Calculated properties

* Al2GeSe (I-42d), I substituting for Se, 1 in 10: DFT (PBEsol) substitution energy 1.78 eV
* BiRu₂Sc (Fm3̄m, no. 225): PET-MAD-S 1.6 (machine-learned potential) lowest ω_opt(Γ) (< 0 if imaginary) 150.7 cm⁻¹
* GeSi₅ (Pmn2₁, no. 31): MS0 (remark: doubtful: it includes the strain energy of another functional's geometry) ΔH_f 0.01 eV atom⁻¹
* Pb₂FeLiO₆ (R3, no. 146): LDA+U (remark: doubtful: the result may owe much to the strain of another method's geometry) DOS near E_F (about ±0.4 eV) 0.290 states/eV per atom, spin polarisation of the electronic states near the Fermi level 29.44 %, maximum local spin moment 3.863 Bohr magnetons
* Hf4SiN2 (Cmcm), neutral Hf interstitial, 42-atom cell, from the pure elements: PET-MAD-S 1.6 (machine-learned potential) energy of formation 8.37 eV
* La₃CaSe₄ (Pm3̄m, no. 221), neutral La on the Ca site (LaCa), 32-atom cell: HISS DOS near E_F (about ±0.4 eV) 0.422 states/eV per atom
* Au₂SrBa₄O₈ (I4/mmm, no. 139), neutral Ba vacancy (VBa), 60-atom cell, from the pure elements: PET-OMat-S+D3(BJ) (machine-learned potential) energy of formation 4.94 eV
* Ga₃In₄N₇ (R3m, no. 160), neutral Cu interstitial defect (Cuᵢ), 42-atom cell, from the pure elements: PBEsol+D3 (remark: doubtful: it includes the strain energy of another functional's geometry) energy of formation 3.16 eV
* CaLa2InO (P4/mmm), neutral O vacancy, 30-atom cell: r²SCAN+D3(BJ) DOS near E_F (about ±0.4 eV) 0.575 states/eV per atom
* Cd5HgSSe5 (R3): DFT (r2SCAN) a 7.472 Å, unit-cell edge length c 21.11 Å
* NbZrTi2As2 (Cmcm): OFR2 DOS near E_F (about ±0.4 eV) 0.672 states/eV per atom
* Mo₂W₄C₃ (Cm, no. 8), neutral C vacancy (VC) (site 1 of 2), 27-atom cell: DFT (PBEsol) DOS near E_F (about ±0.4 eV) 0.517 states/eV per atom
* Na2LiRhH6 (Fm-3m), (110) surface, 5.1 Å film: MS-B86bl (remark: doubtful: the run may have ended in a false, metastable or unconverged electronic or spin state) calculated bandgap 2.80 eV
* AgAu (P3̄m1, no. 164): DFT (PBEsol) cell volume per atom 16.8 Å3/atom
* Nb₅Ta₄ (I4/mmm, no. 139), (100) facet, 4.9 Å film: hybrid DFT (HSE06) work function Φ 3.64 eV
* SnTe₃ (P4/mmm, no. 123), (110) facet, 9.4 Å film: hybrid DFT (HSE06) calculated bandgap 0.00 eV